Computed values

[ωB97M-V/SMD//B3LYP-D4 with 12 explicit outer waters plus a DLPNO-CCSD(T) correction found without them] aqueous complexation reaction [TiO(H2O)5]2+ + C2H4O3 = [Ti(C2H3O3)(OH)(H2O)4]2+ + H2O, ligand, in any protonation state: glycolate (remark: not checked against measurements, and ωB97M-V/SMD's mean absolute error on binding constants is 2.5 log units): log_10 K (25 °C) = -6.2
[r2SCAN-D4/SMD//B3LYP-D4 with 12 explicit outer waters] aqueous equilibrium [AsO2(C2H3O2)(OH)]⁻ + C2H4O2 ⇌ [AsO(C2H3O2)2(OH)2]⁻, ligand, in any protonation state: acetate (remark: not checked against measurements, and ωB97M-V/SMD's mean absolute error on binding constants is 2.5 log units; a species may have a lower form): log_10 K (25 °C) = -4.7
[ωB97M-V/C-PCM//B3LYP-D4 with no outer waters] formation of [Ti(C4H3O5)(OH)3]²⁻ and 2 H2O from [TiO(OH)4]²⁻ and C4H6O5 in aqueous solution, ligand, in any protonation state: L-malate (remark: not checked against measurements, and ωB97M-V/SMD's mean absolute error on binding constants is 9.3 log units): log_10 K (25 °C) = 29.4
[ωB97M-V/SMD//B3LYP-D4 with 12 explicit outer waters plus a DLPNO-CCSD(T) correction found without them] reaction [Zr(OH)2(H2O)6]²⁺ + C3H4O4 ⇌ [Zr(C3H3O4)(OH)(H2O)4]²⁺ + 3 H2O in aqueous solution, ligand, in any protonation state: malonate (remark: not checked against measurements, and ωB97M-V/SMD's mean absolute error on binding constants is 2.5 log units): log_10 K (25 °C) = 3.7
[r2SCAN-D4/SMD//B3LYP-D4 with 12 explicit outer waters] ligand exchange [Zr(OH)4(H2O)2] + C6H15NO3 → [Zr(C6H12NO3)(OH)(H2O)] + 4 H2O in water, ligand, in any protonation state: triethanolamine (remark: not checked against measurements, and ωB97M-V/SMD's mean absolute error on binding constants is 2.5 log units): log_10 K (25 °C) = 4.7